First-principles data

| Formula | Symmetry | System | Functional | Remark | Result |
|---|---|---|---|---|---|
| MoC | P$\bar{6}$m2, No. 187 | Pd interstitial (Pd$_{\mathrm{i}}$) | PBEsol on r2SCAN geometries | not checked against measurements; it pushes an atom of C off its site | dissolution energy of Pd, referenced to bulk Pd 9.31 eV |
| Ru$_{2}$Al$_{3}$ | I4/mmm, No. 139 | Co on the Al site (CoAl), lowest-energy inequivalent site, rich limits bounded by the elemental phases or spontaneous vacancy formation, competing compounds not considered | PBEsol on r2SCAN geometries | not checked against measurements | Co impurity formation energy in the Ru-rich limit, referenced to bulk Co 0.82 eV; Co impurity formation energy in the Al-rich limit, referenced to bulk Co 1.94 eV |
| W interstitial in a-HfAl$_{2}$O$_{5}$ | - | defect charge +5, E$_{F}$ at mid-gap, mean over cells (lowest-energy site in each) | DD-PBE0 on r2SCAN geometries | not checked against measurements; a learned potential made the glass | E$_{sol}$ (ref. free W atom) -5.67 eV |
| TiSi | Pnma | Mn on Ti's site | r2SCAN meta-GGA | not checked against measurements | defect formation energy of dissolved Mn, chemical potentials fixed by bulk Mn and bulk Ti 1.69 eV |
| Mo interstitial in a-Y$_{2}$Si$_{2}$O$_{7}$ | - | defect charge +2, E$_{F}$ at mid-gap, mean over cells (lowest-energy site in each) | DD-PBE0 on r2SCAN geometries | not checked against measurements; a learned potential made the glass | E$_{sol}$ (ref. free Mo atom) -3.79 eV |
| K interstitial in a-ZrB$_{2}$ | - | largest-void insertion with ionic relaxation, mean of the per-site values | RPBE on r2SCAN geometries | not checked against measurements; a learned potential made the glass | dissolution energy relative to bulk K 4.43 eV |
| Nb$_{2}$N | P$\bar{3}$1m, No. 162 | Na on the Nb site (NaNb), rich limits from the elemental reference phases or the onset of spontaneous vacancy formation, neglecting secondary compound phases | PBEsol on r2SCAN geometries | not checked against measurements | Na impurity formation energy in the Nb-rich limit, referenced to bulk Na 2.80 eV; Na impurity formation energy in the N-rich limit, referenced to bulk Na 1.19 eV |
| Ti$_{2}$AlC | P6$_{3}$/mmc, No. 194 | F bound to the Ti vacancy, F coordinated by 3 Ti, one Al displaced from its lattice site onto the Ti sublattice, vacancy formation energy included, F from HF releasing H$_{2}$, elemental Ti reference | r2SCAN meta-GGA | not checked against measurements | E$_{sol}$ (no ZPE) 2.25 eV; zero-point-corrected energy of solution ΔE$_{sol}$ 2.19 eV |
| TiC | Fm-3m | Ir on C's site | PBEsol on r2SCAN geometries | not checked against measurements | heat of solution of iridium (references: bulk Ir, diamond-phase carbon) 5.84 eV |
| NbAl$_{3}$ | I4/mmm, No. 139 | S interstitial (S$_{\mathrm{i}}$), energetically preferred site, S with 3 Al and 2 Nb neighbors, referenced to S$_{2}$ gas | RPBE on rescaled r2SCAN geometries | not checked against measurements | E$_{sol}$ (no ZPE) 3.17 eV; solution energy E$_{sol}$ with r²SCAN ZPE 3.23 eV |
| Ru | P63/mmc | S trapped at a vacancy, S next to 9 Ru, including the vacancy's formation, S taken from H2S with release of H2 | RPBE on rescaled r2SCAN geometries | not checked against measurements | E$_{sol}$ (no ZPE) 2.20 eV; solution energy E$_{sol}$ with r²SCAN ZPE 2.10 eV |
| TaN | P-62m | interstitial Cr | r2SCAN meta-GGA | not checked against measurements; may not be converged with the cell's size | dissolution energy of Cr, referenced to bulk Cr 8.01 eV |